CuGaAlPN$_4$ in I$\bar{4}$ by AFQMC on cohesion (against r2SCAN) -> AFQMC correction to E$_{coh}$ 0.03 eV atom⁻¹
CoNiGe in Pnma, (100) surface by r2SCAN meta-GGA -> WF 4.42 eV
V$_3$O$_5$ in P2$_1$/c by r2SCAN+U fit to orders, Monte Carlo -> Curie temperature T$_C$ by total-energy mapping 159 K
Sr$_2$Mo$_2$O$_5$ in I4/mmm by r2SCAN meta-GGA -> net magnetic moment μ 0.00 μB/atom
Cu$_4$Si$_3$ in P$\bar{3}$m1 by r2SCAN meta-GGA -> cell volume per atom 14.1 Å³/atom
AgScTe$_3$ in Pnma, no spin by r2SCAN+rVV10 -> mass density 6.03 g cm⁻³, atomization energy per atom 3.66 eV atom⁻¹, electronic density of states at the Fermi level N(E$_F$) 0.055 per eV per atom
CsTiO$_2$ in I$\bar{4}$2d, start: HSE06 by spin-polarised G0W0@HSE06 (with PBEsol+U's spin-orbit coupling added) -> HSE06+G0W0 band gap with spin-orbit coupling 2.49 eV, energy separation between spin-up and spin-down conduction band minima from one-shot GW on HSE06 with spin-orbit interaction 0.00 eV, separation between the CBM and the lowest empty d state in spin-orbit-corrected one-shot GW starting from HSE06 0.00 eV
GaNbWS$_5$ in P1 by r2SCAN+rVV10 -> computed smallest direct gap 0.54 eV
Ba$_2$SrPb$_2$Sn$_4$ in Cmmm by r2SCAN+rVV10 -> shear modulus μ 20 GPa, Young modulus 51 GPa
SrYMgZr$_2$N$_5$ in R3m by AFQMC on the volume (with the RPA's size correction) -> bulk modulus from auxiliary-field quantum Monte Carlo 171 GPa, volume from auxiliary-field quantum Monte Carlo 13.31 Å³/atom, relative AFQMC correction to the equilibrium volume -0.4 %
HgCd$_3$S$_4$ in Pm$\bar{3}$m by r2SCAN+rVV10 -> shear modulus μ 34 GPa, Young modulus 91 GPa
GeS$_2$ in P$\bar{4}$2c, start: r²SCAN by G0W0@r2SCAN -> lowest direct E$_g$^QP (G0W0 from r2SCAN) 5.13 eV, energy difference between the lowest direct and fundamental quasiparticle gaps (G₀W₀, r²SCAN starting point) 0.08 eV